[PBEsol] trigonal C₃Si₂Ti [#156]: K_0 = 200 GPa